Calculations on TiSiC₂ [#156] with PBE yield an energy of formation of -0.16 eV/atom.
Calculations on In₄AlGa₃N₇P [#6] (+3% (001) biaxial strain) with PBE yield a lattice constant a of 8.375 Å, a lattice constant b of 3.560 Å, a lattice constant c of 8.154 Å, a density of 5.640 g/cm³, a mean distance to the nearest neighbour of 2.067 Å and a shortest distance from P to its first shell of neighbours of 2.296 Å.
Calculations on NbMoN₂ [#187] with MACE-MPA-0 (machine-learned potential) yield an elastic constant C44 of 141.5 GPa.
Calculations on Cd₃SSeTe [#156] with r2SCAN yield a bulk modulus of 49 GPa.
With PBE, we obtain for a two-dimensional crystal of VTeSe (remark: without LO-TO splitting) a top optical phonon of 315 cm-1.
With MACE-MPA-0 (machine-learned potential), we obtain for GaAlBN₃ [#164] (remark: doubtful: it includes the strain energy of another functional's geometry) an energy of formation of -0.16 eV/atom.
With r2SCAN, we obtain for Ru5Ir [R32] (-3% uniaxial strain along [11-20]) a mean transverse strain of 0.779 %.
With RPBE, we obtain for Tl2KVF6 [Fm-3m] (remark: doubtful: it includes the strain energy of another functional's geometry) an energy of formation of -2.37 eV/atom.
With PBE, we obtain for dititanium trioxide [#166] (at p = 1.5 GPa) a lowest optical phonon at the zone centre (negative if imaginary) of -103.8 cm⁻¹.
Calculations on AgBSi [#194] with optB86b-vdW yield a density of states within about 0.2 eV of the Fermi level of 0.155 states/eV per atom.
With PBE+D3(BJ), we obtain for ZrMoS4 [P-6m2] (-1.6% biaxial strain in the (0001) plane) a lattice constant a of 3.284 Å, a lattice constant c of 12.09 Å, a density of 4.638 g/cm³, a mean distance to the nearest neighbour of 2.471 Å, a shortest distance from Zr to its first shell of neighbours of 2.512 Å and a longest distance from Zr to its first shell of neighbours of 2.512 Å.
With PBEsol, we obtain for Heusler compound CrRu₂Si (remark: not the ground state) a lowest optical phonon at the zone centre (negative if imaginary) of 251.8 cm⁻¹.
Calculations on AuCuSn2 [Imm2] (-1.5% biaxial strain in the (100) plane) with PBE yield an energy relative to the unstrained cell of 3.481 meV/atom and a mean in-plane stress, positive in tension of -1.698 GPa.
With GFN1-xTB (tight binding), we obtain for ordered Si₀.₅Ge₀.₃₇₅Sn₀.₁₂₅ [#6] (-0.75% (100) biaxial strain) a volume of 23.5 Å³/atom.
Calculations on ordered Ta₀.₅Nb₀.₅Co₂ [#166] (-2% [11̄00] uniaxial strain) with PBEsol yield a density of states within about 0.4 eV of the Fermi level of 1.446 states/eV per atom, a spin polarisation near the Fermi level of -1.93 %, a largest spin moment on one atom of 0.114 μB, an energy relative to the unstrained cell of 5.815 meV/atom and a uniaxial stress, positive in tension of -7.532 GPa.
Calculations on VFe₂Be [#225] (in the unit cell of VFe₂Al) with PBEsol yield a density of states within about 0.2 eV of the Fermi level of 0.826 states/eV per atom, a mean Fermi velocity of 2.142 10⁵ m/s, a spin polarisation near the Fermi level of -80.57 %, a largest spin moment on one atom of 0.687 μB, a Drude plasma energy (mean over directions) of 3.396 eV and a resistivity times mean free path, ρλ (mean over directions) of 10.59 10⁻¹⁶ Ω m².